DFT results

Crystal; Case; Functional; Mean interatomic distance from Hf to the ligand's phenolic O [Å]; Hf–O(H) bond length (avg.) [Å]; Average Hf–O_w bond distance [Å]; Number of hydrogen bonds donated to outer-sphere water molecules; n_HB accepted from outer-shell waters
[Hf(C6H4O2)2(OH)(H2O)2]⁻(aq); "pentagonal bipyramidal, singlet, ligand bound by 4 phenolic O; ligand, in any protonation state: catecholate"; B3LYP-D4/C-PCM with 12 explicit outer waters; 2.172; 2.053; 2.274; 5; 8